We ran HSE06 hybrid DFT on Nd2As4O9 (P-1) (remark: 4f levels left out) and found that its calculated minimum direct energy gap is 4.60 eV and its calculated Eg^SOC is 4.52 eV.